Ga2AlP3 in P3m1, +2% biaxial strain in the (0001) plane, other dimensions held by DFT (PBEsol) -> frequency of the lowest Γ-point optical mode (negative values denote imaginary frequencies) 75.24 cm⁻¹
ordered AlAs0.5Sb0.5 in No. 160 by DFT (PBE) -> frequency of the lowest Γ-point optical mode (negative values denote imaginary frequencies) 60.05 cm⁻¹
cubic perovskite BaMoO3 in No. 221, +3% biaxial strain in the (110) plane by DFT (PBE) -> frequency of the lowest Γ-point optical mode (negative values denote imaginary frequencies) 104.7 cm⁻¹
delafossite silver indium oxide by DFT (PBEsol) -> frequency of the lowest Γ-point optical mode (negative values denote imaginary frequencies) 83.71 cm⁻¹